Computed values

| Compound | Space group | Method | Result |
|---|---|---|---|
| monoclinic Zn2SeO5 | No. 15 | the study of doping limits (r²SCAN, against HSE06's band edges) | CBM energy minus n-type Fermi-level pinning energy 0.06 eV |
| chalcopyrite CuGaTe2 | - | the study of doping limits (r²SCAN+rVV10, against HSE06's band edges) | CBM energy minus n-type Fermi-level pinning energy 0.76 eV; lowest Fermi level attainable by p-type doping, referenced to the VBM -0.41 eV; lesser of the p-type doping limit above EV and the n-type doping limit below EC -0.41 eV |
| TbSnO3Cl | C2/m | the study of doping limits (r²SCAN, against HSE06's band edges) | CBM energy minus n-type Fermi-level pinning energy 0.50 eV; lowest Fermi level attainable by p-type doping, referenced to the VBM 1.25 eV |
| triclinic Ca3Ga3N5 | No. 2 | the study of doping limits (r²SCAN, against HSE06's band edges) | CBM energy minus n-type Fermi-level pinning energy 0.18 eV; lowest Fermi level attainable by p-type doping, referenced to the VBM 0.91 eV |
| Cu2CdSiSe4 | Pmn21 | the study of doping limits (r²SCAN, against HSE06's band edges) | CBM energy minus n-type Fermi-level pinning energy 0.69 eV; lowest Fermi level attainable by p-type doping, referenced to the VBM 0.10 eV; larger of the n-type and p-type doping limits 0.69 eV |
| rhombohedral Ba2Mg(BO3)2 | No. 166 | the study of doping limits (r²SCAN, against HSE06's band edges) | CBM energy minus n-type Fermi-level pinning energy 1.86 eV; lowest Fermi level attainable by p-type doping, referenced to the VBM 0.41 eV |
| monoclinic BiO2 | No. 15 | the study of doping limits (r²SCAN, against HSE06's band edges) | CBM energy minus n-type Fermi-level pinning energy -0.23 eV; lowest Fermi level attainable by p-type doping, referenced to the VBM 0.84 eV |
| orthorhombic BaAg2SiS4 | No. 23 | the study of doping limits (r²SCAN, against HSE06's band edges) | CBM energy minus n-type Fermi-level pinning energy 1.37 eV; lowest Fermi level attainable by p-type doping, referenced to the VBM -0.94 eV |
| MgZn3Se4 | P-43m | the study of doping limits (r²SCAN+rVV10, against HSE06's band edges) | CBM energy minus n-type Fermi-level pinning energy -0.05 eV; lowest Fermi level attainable by p-type doping, referenced to the VBM -0.17 eV; lesser of the p-type doping limit above EV and the n-type doping limit below EC -0.17 eV |
| orthorhombic K2MgSe2 | No. 72 | the study of doping limits (r²SCAN+rVV10, against HSE06's band edges) | CBM energy minus n-type Fermi-level pinning energy -0.15 eV; lowest Fermi level attainable by p-type doping, referenced to the VBM 0.06 eV |
| trigonal SrMg5P4 | No. 164 | the study of doping limits (r²SCAN, against HSE06's band edges) | CBM energy minus n-type Fermi-level pinning energy -0.12 eV; lowest Fermi level attainable by p-type doping, referenced to the VBM -0.05 eV |
| tetragonal AgHg2AlTe4 | No. 121 | the study of doping limits (r²SCAN+rVV10, against HSE06's band edges) | CBM energy minus n-type Fermi-level pinning energy 0.13 eV; lowest Fermi level attainable by p-type doping, referenced to the VBM 0.31 eV |
| ilmenite-type MgSnO3 | No. 148 | the study of doping limits (r²SCAN, against HSE06's band edges) | CBM energy minus n-type Fermi-level pinning energy 0.115 eV; lowest Fermi level attainable by p-type doping, referenced to the VBM 2.02 eV |
| tetragonal Pb4SnTe5 | No. 139 | the study of doping limits (r²SCAN+rVV10, against HSE06's band edges) | CBM energy minus n-type Fermi-level pinning energy 0.28 eV |
| trigonal K3SmSb2O6 | No. 164 | the study of doping limits (r²SCAN, against HSE06's band edges) | CBM energy minus n-type Fermi-level pinning energy 0.52 eV; lowest Fermi level attainable by p-type doping, referenced to the VBM 0.96 eV |
| orthorhombic CaAl2Se4 | No. 66 | the study of doping limits (r²SCAN+rVV10, against HSE06's band edges) | CBM energy minus n-type Fermi-level pinning energy 1.17 eV; lowest Fermi level attainable by p-type doping, referenced to the VBM 0.41 eV; larger of the n-type and p-type doping limits 1.17 eV |